crystal; space group; case; method; remark; result
Ir2Ni4In2BC; I4/mmm; -; optB86b-vdW; doubtful: it includes the strain energy of another functional's geometry; heat of formation -0.08 eV/atom
wurtzite MgTe; P63mc; -1% uniaxial strain along [11-20]; PBEsol; -; "elastic strain energy 0.336 meV per atom; tension-positive uniaxial stress -0.324 GPa"
BaSI; #12; -; r²SCANh; -; V/N 37.1 Å³ per atom
CsRb₂Au₃P₂; #166; -; MS0; -; heat of formation -0.55 eV/atom